First-principles data

Compound; System; Functional; Remark; Result
H/Si(100)-(2×1) with H-Si-Si-H dimers; "etch step (*Si)2(*SiH)SiH + H2O2(g) → (*Si)2SiH(OH) + *SiH(OH) (H2O2 breaking the Si-Si dimer bond; biaxially strained by +2%), 1.23 nm² cell"; r2SCAN+rVV10; -; "length of the new Si-O bond in the product (shorter of two) 1.63 Å; length of the new Si-O bond in the product (longer of two) 1.68 Å"
alpha-cristobalite SiO2 (101) surface, single silanol coverage 4.9 /nm²; reaction O-H* + SiMe3Cl + H2O → O-SiMe3* + HCl + H2O (first ligand exchange), 1.63 nm² cell; r2SCAN+rVV10; -; length of the newly formed Si-O bond in the product 1.67 Å
amorphous Al2O3 surface with an OH density of 7.2 nm⁻²; reaction O-H* + Si2H6 → O-SiH2(SiH3)* + H2, 1.11 nm² cell; r2SCAN+rVV10; "includes a surface proton's move; one patch of a glass that a learned potential made; the slab has a lower form"; Si–O bond length of the newly formed bond in the product 1.68 Å
hydroxylated monoclinic HfO2(-111) surface with terminal and bridging OH densities of 2.3 and 2.3 nm⁻², respectively; reaction O-H* + Si(nPr)(OMe)3 → O-Si(nPr)(OMe)2* + MeOH (first ligand exchange), 1.31 nm² cell; r2SCAN+rVV10; -; length of the newly formed Si-O bond in the product 1.71 Å